Simulation summary

AgAuSn (No. 139), -3% uniaxial strain along [110] / r2SCAN / calculated bandgap: 0.00 eV